formula, space group, system, theory, E_vac − E_CBM [eV]
BiRhBr₆, "C2, #5", "ultrathin sheet, 3 layers thick", r²SCAN+rVV10, 4.9
ScTaO₄, "P2/m, #10", "ultrathin sheet, 1 ML", LDA, 4.8
Pb5SnS4Se2, P-3m1, "(10-10) surface, 10.9 Å film", r²SCAN, 3.9
ordered Ga₀.₂Al₀.₈N, "I4/m, #87", "(110) facet, d_slab = 4.6 Å", HSE06, 3.2